zirconium ruthenium phosphide (ZrRuP) (P31m, trigonal), neutral missing Zr atom, 27-atom cell / rev-vdW-DF2 / DOS within ~0.4 eV of EF: 0.487 states/eV per atom
RhNi2Al3 (P4/mmm) / HISS / calculated band gap: 0.00 eV
GaAl3As2Sb2 (R3m, rhombohedral), substitutional Sn impurity at the As site (next to 4 Al), 1 in 8 / HSE06 / calculated max. energy gap near EF: 0.301 eV / calculated gap between the highest occupied and lowest unoccupied levels: 0.000 eV
GdDyV2O8 (I-4m2, tetragonal) / HSE06 / highest spin moment of any atom: 6.843 Bohr magnetons
TiRhCoIn (I-4m2, tetragonal), substitutional Mn impurity at the Co site, 1 in 8 / PBEsol+DMFT / maximum PM-phase persistent d-shell moment: 0.621 Bohr magnetons / largest instantaneous d-shell moment m_inst: 2.083 Bohr magnetons
Zn3Pd5 (Cmmm) / PBEsol / volume per atom: 14.0 Å^3/atom
BiIn2GaS6 (P21/m, monoclinic), (010)-oriented surface, 5.7 Å film / HISS+SOC / calculated minimum direct band gap: 2.336 eV
ScIrAu2 (P4/mmm, tetragonal), substitutional Ti impurity at the Sc site, 1 in 8 / r2SCAN / substitutional energy: 1.28 eV
TiCo2Al3 (P4/mmm), (110) surface, 4.0 Å film / r2SCAN / avg. NN distance rNN: 2.483 Å / geometric slab thickness excluding atomic radii: 2.166 Å / minimum nearest-neighbour distance: 2.439 Å
CrGa2AlO6 (R3, rhombohedral) / r2SCAN-L / highest spin moment of any atom: 2.779 Bohr magnetons
Ga8Se5S3 (P3m1), Sn substituting for Ga (site 2 of 8), 1 in 24 / Hartree-Fock (remark: doubtful) / calculated max. energy gap near EF: 5.232 eV
Nb4InC2P (P-6m2, hexagonal), substitutional As impurity at the P site, 1 in 4 / r2SCAN+D3(BJ) / DOS within ~0.4 eV of EF: 0.389 states/eV per atom
Mg4Ag5Bi (P4/mmm, tetragonal) / r2SCAN / heat of formation: -0.12 eV per atom
MoIr8, thin (100)-oriented layer, about 8 Å thick ({110} on the underlying cubic axes), with Pd for the outermost Ir / HSE06 / calculated band gap: 0.00 eV
BaRu2O6 (Pbam, orthorhombic), (100)-oriented surface, 9.0 Å film / mBEEF / WF: 5.11 eV
Sc5N4 (R-3m, rhombohedral) / LAK (remark: doubtful: it includes the strain energy of another functional's geometry) / heat of formation: -1.86 eV per atom